DFT results

According to transition-state theory on optB88-vdW//r²SCAN+rVV10, the reaction OH* + imidazole → N2C3H3* + H2O on amorphous SiO2 with 4.1 OH per nm² (1.45 nm² cell, gas at 10 Pa) (remark: r2SCAN+rVV10 missed its lab check on sticking probabilities; one patch of a glass that a learned potential made; the adsorbed and transition states count from slightly different forms of the surface; the reference surface relaxed to a lower form; the slab has a lower form) has a log10 of the site-normalized net reaction rate in s⁻¹ at 150 °C, with competing channels neglected of -12.8, a log10 of the site-normalized net reaction rate in s⁻¹ at 250 °C, with competing channels neglected of -8.3, a log10 of the site-normalized net reaction rate in s⁻¹ at 350 °C, with competing channels neglected of -6.7 and a log10 of the site-normalized net reaction rate in s⁻¹ at 450 °C, with competing channels neglected of -5.9.

According to HSE06 on r²SCAN geometries, an O atom (bonded to 1 In and 2 Ga; 4.00 Å from the defect) at interstitial H (charge +1; as a hydroxyl; nearest metals Ga at 2.4 Å, Zn at 2.5 Å, Ga at 2.7 Å, Ga at 3.4 Å and Zn at 3.5 Å) in a-InGaZnO4 (low density, 5.24 g/cc) (remark: such values missed their lab check; a learned potential made the glass) has a ¹⁷O QCC (C_Q) of 5.61 MHz.